DFT results

1. the aqueous cleavage of the Si-Si bond of SiF3-SiH(SiH3)2 (a cluster model of silicon) by water, 3 further explicit waters, in pure water, associative path: ωB97M-V/SMD//B3LYP-D4 (remark: this method missed its lab check) electronic energy change from the isolated reactants to intermediate 3 (adduct) -45.2 kJ/mol, electronic energy of the fourth transition state relative to the separated reactants (Si-Si breaks and 2 H transfers) 28.9 kJ/mol, electronic energy ΔE of the product complex referenced to the free reactants -133.3 kJ/mol